Computed values

r2SCAN meta-GGA run on (213̄0) tantalum hemicarbide surface (P6₃/mmc) finished: surface energy σ = 2.91 J/m2
r2SCAN meta-GGA run on CoCuBe2 (P4/mmm), (001) surface finished: surface energy σ = 2.48 J/m2
r2SCAN, with the LDA for the positron run on TaW₂CoB₃ (Cmcm) finished: defect-free positron lifetime τ_bulk = 91 ps
HSE06 hybrid DFT run on InAl₃P₄ (I4̄2m) finished: calculated minimum vertical gap between the valence and conduction bands = 2.39 eV
r2SCAN+rVV10 run on CuCdZnTe₃ (P3̄m1) finished: net magnetic moment μ = 0.00 μB per atom
r2SCAN meta-GGA run on KHf₃N₄ (P6₃mc), NSP calculation finished: theoretical density = 9.78 g/cm3, crystal binding energy relative to isolated atoms = 6.48 eV atom⁻¹, DOS at E_F = 0.161 per eV per atom
r2SCAN meta-GGA run on (011̄1) Ba₆Ca₄V₆O₂₅ surface (P3̄) finished: surface energy σ = 0.73 J/m2
r2SCAN meta-GGA run on W2MoGaSi5 (C2) finished: net magnetic moment μ = 0.00 μB per atom